formula; space group; method; remark; result
Ag4C2S3O3; Pm; BEEF-vdW; doubtful: it relaxed to a cell whose proportions differ from the given one's by over 8%; "hole eff. mass (directional harmonic avg.) 1.514 m_0; mixing energy relative to Ag2CO3 and Ag2CS3 in the P21/m structure -28.82 meV/atom"
LaPtI; P-3m1; r2SCAN+D3(BJ); -; hole eff. mass (directional harmonic avg.) 0.679 m_0
Ba2Ca2Ag4As3P; Cm; DFT-r2SCAN; -; "hole eff. mass (directional harmonic avg.) 0.075 m_0; maximum zone-centre phonon frequency ω_max of the modelled cell 254.7 cm⁻¹; mixing energy relative to BaCaAg2As2 and BaCaAg2P2 in the P-3m1 structure 2.001 meV/atom"
Mg2Ta2O7; Fd-3m; DFT-r2SCAN; doubtful; hole eff. mass (directional harmonic avg.) 1.656 m_0
CsRb3Se2; P-4m2; DFT (LDA); -; hole eff. mass (directional harmonic avg.) 2.027 m_0
H4SnP2F2; C2/m; vdW-DF3-opt2; -; hole eff. mass (directional harmonic avg.) 0.451 m_0
Li2CaPbBr6; R3; DFT-r2SCAN; -; hole eff. mass (directional harmonic avg.) 1.764 m_0
PbCd3Se4; Cm; DFT-r2SCAN; -; hole eff. mass (directional harmonic avg.) 0.734 m_0
AgCd2GaSeS3; Cm; DFT-r2SCAN; -; "hole eff. mass (directional harmonic avg.) 0.462 m_0; maximum zone-centre phonon frequency ω_max of the modelled cell 335.7 cm⁻¹; mixing energy relative to AgCd2GaS4 and AgCd2GaSe4 in the I-42m structure 3.068 meV/atom"
Ga5Al3Sb2As6; Amm2; DFT-r2SCAN; doubtful; hole eff. mass (directional harmonic avg.) 0.163 m_0
Ga4Se3S5; P1; DFT (LDA); -; hole eff. mass (directional harmonic avg.) 1.268 m_0
ZnTlInSnP4; I-4; DFT-r2SCAN; -; "hole eff. mass (directional harmonic avg.) 0.121 m_0; maximum zone-centre phonon frequency ω_max of the modelled cell 345.4 cm⁻¹; mixing energy relative to ZnIn2SnP4 and ZnTl2SnP4 in the I-42m structure 0.581 meV/atom"
NaLiMgTe2; P3m1; DFT-PBEsol; -; "hole eff. mass (directional harmonic avg.) 0.601 m_0; shear modulus (VRH average) 13.01 GPa; E_VRH 33.23 GPa; C11 49.21 GPa; C12 20.97 GPa"
Rb2CdBr4; I4/mmm; DFT-PBEsol; -; "hole eff. mass (directional harmonic avg.) 0.655 m_0; shear modulus (VRH average) 6.71 GPa; E_VRH 17.91 GPa; C11 35.40 GPa; C12 6.46 GPa"
Sr2HfTe4; Pbam; DFT-r2SCAN; -; hole eff. mass (directional harmonic avg.) 0.395 m_0
Fr2PI4Br; I4mm; r2SCAN+D3(BJ)-ATM; -; "hole eff. mass (directional harmonic avg.) 1.287 m_0; mixing energy relative to Fr2PBr5 and Fr2PI5 in the I4mm structure 2.532 meV/atom"
Y4SeS3Te2; C2; GLLB-SC; -; hole eff. mass (directional harmonic avg.) 0.444 m_0
BaSrCdAs2; Cmc21; DFT-r2SCAN; -; hole eff. mass (directional harmonic avg.) 0.293 m_0
TlAlPAs; R3m; SG4; doubtful: the gap is so narrow that the bands may be inverted; hole eff. mass (directional harmonic avg.) 0.058 m_0
KCuS; Cmcm; AM05; doubtful; hole eff. mass (directional harmonic avg.) 1.005 m_0
Ag2HgI4; P-42m; DFT (LDA); -; hole eff. mass (directional harmonic avg.) 0.416 m_0
Sc3In2GaN6; P2/m; DFT-PBEsol; -; "hole eff. mass (directional harmonic avg.) 0.523 m_0; shear modulus (VRH average) 124.5 GPa; E_VRH 308.6 GPa; Hill-averaged Poisson ratio 0.240; longitudinal acoustic velocity (polycrystalline average) 7.610 km s⁻¹"
Zn4STe3; P3m1; DFT-PBEsol; -; "hole eff. mass (directional harmonic avg.) 0.220 m_0; shear modulus (VRH average) 24.46 GPa; E_VRH 63.79 GPa; C11 87.58 GPa; C12 39.75 GPa"
ZnCdSn2O6; R3; r2SCAN+D3(BJ); -; "hole eff. mass (directional harmonic avg.) 2.101 m_0; maximum zone-centre phonon frequency ω_max of the modelled cell 716.7 cm⁻¹; mixing energy relative to ZnSnO3 and CdSnO3 in the R3c structure 15.76 meV/atom"
MgHg3S4; P3m1; vdW-DF-cx; -; hole eff. mass (directional harmonic avg.) 0.145 m_0
HfPb2GeO8; Cmmm; DFT-PBEsol; -; "hole eff. mass (directional harmonic avg.) 1.855 m_0; shear modulus (VRH average) 73.18 GPa; E_VRH 192.4 GPa; Hill-averaged Poisson ratio 0.315; longitudinal acoustic velocity (polycrystalline average) 5.548 km s⁻¹"
BaCa3Be2N4; Amm2; DFT-r2SCAN; -; "hole eff. mass (directional harmonic avg.) 0.672 m_0; maximum zone-centre phonon frequency ω_max of the modelled cell 1252 cm⁻¹; mixing energy relative to Ba2BeN2 and Ca2BeN2 in the I4/mmm structure 99.56 meV/atom"
Na2InI3; Immm; WC; -; hole eff. mass (directional harmonic avg.) 0.466 m_0
LiCuGa2Se2S2; C2; rev-vdW-DF2; -; "hole eff. mass (directional harmonic avg.) 0.416 m_0; maximum zone-centre phonon frequency ω_max of the modelled cell 403.0 cm⁻¹; mixing energy relative to LiCuGa2Se4 and LiCuGa2S4 in the I-4 structure 5.592 meV/atom"
Cd2Zn3S3Se2; Imm2; r2SCAN+D3(BJ)-ATM; -; hole eff. mass (directional harmonic avg.) 0.381 m_0
LiCo2GaSe4; I-42m; SCAN+rVV10; doubtful; hole eff. mass (directional harmonic avg.) 1.863 m_0
K2NaAuO; P4/mmm; DFT-PBEsol; -; "hole eff. mass (directional harmonic avg.) 1.478 m_0; shear modulus (VRH average) 14.66 GPa; E_VRH 36.63 GPa; C11 49.53 GPa; C12 6.99 GPa"